Crystal & Space group & System & Method & Remark & Dissolution energy from the elemental solute [eV] \\
\hline
tetragonal NbP & No. 109 & isolated Au solute atom & r²SCAN & it replaces Nb; with a chemical potential of -2.11 eV for the replaced atom & 2.36 \\
cubic Cu$_7$Ag & No. 225 & isolated Sn solute atom & r²SCAN & it replaces Ag; with a chemical potential of 0.0 eV for the replaced atom & 0.06 \\
hexagonal Co$_3$Ru & No. 187 & isolated Nb solute atom & r²SCAN & it replaces Co; with a chemical potential of 0.0 eV for the replaced atom & -0.28 \\
hexagonal Pd$_2$Ge & - & isolated Ga solute atom & r²SCAN & it replaces Ge; with a chemical potential of -1.15 eV for the replaced atom & -1.48 \\
Chevrel-phase Mo$_3$S$_4$ & - & isolated Si solute atom & r²SCAN & it replaces S; with a chemical potential of -1.47 eV for the replaced atom & 0.92 \\
V3GeN & Cmcm & dilute As solute & r²SCAN & it replaces Ge; with a chemical potential of -0.23 eV for the replaced atom & -0.52 \\
hexagonal Ta$_2$N & No. 162 & isolated Bi solute atom & r²SCAN & it replaces Ta; with a chemical potential of -0.39 eV for the replaced atom & 5.23 \\
fct CoPt & - & isolated Se solute atom & r²SCAN & it replaces Co; with a chemical potential of -0.1 eV for the replaced atom & 1.22 \\